DFT results

bare α-Al2O3(0001), ordered monolayer of the thiol C11H24OS (R-SH → RS* + H*, R = 11-hydroxyundecyl, H* on a surface anion), 2.56 molecules per nm², 1 per cell
functional: BEEF-vdW on rev-vdW-DF2 geometries
remark: not checked against measurements
reaction energy per molecule (from the uncoated surface and the gas, negative if favourable): -1.71 eV

aqueous cleavage of the Si-O bond of Si(C3H7)(OH)2-OSiH3 (a cluster model of a low-k film or a silane's monolayer) by HF2⁻, 3 extra explicit H2O, [etchant] = 1 M, associative pathway
functional: PBE0-D3(BJ)/SMD//B3LYP-D4
remark: this method missed its lab check
Gibbs energy of the reactant complex relative to the separated reactants (25 °C): 12.5 kJ/mol
Gibbs energy of the first transition state relative to the separated reactants (Si-F forms, 25 °C): 67.8 kJ/mol
Gibbs energy of the intermediate relative to the separated reactants (adduct, 25 °C): 53.7 kJ/mol
Gibbs energy of the second transition state relative to the separated reactants (Si-O breaks and H transfer, 25 °C): 63.8 kJ/mol
Gibbs energy of the product complex relative to the separated reactants (25 °C): 17.7 kJ/mol

1L PtSe₂ on 1L HfS₂ in parallel orientation with AbC BcA registry, site order bottom to top, uppercase = anion, coherently strained layers
functional: HSE06-D3(BJ) on r2SCAN+rVV10 geometries
remark: not checked against measurements
electrostatic potential step (vacuum above minus below): -8.1 mV

surface reaction HCOOH(ads) → HCO(ads) + OH(ads) on CO-covered Rh(111) (9.9 CO per nm²), 1.01 nm² surface supercell
functional: optB88-vdW//rev-vdW-DF2
remark: the same calculation in rev-vdW-DF2 missed its lab check on clean surfaces' barriers; the barrier may be too high, as the path starts above the reactants' lowest state
activation barrier from the adsorbed reactant: 1.47 eV
reverse activation barrier from the separately adsorbed products: 0.64 eV
energy of the transition state relative to the gas-phase reactant: 0.50 eV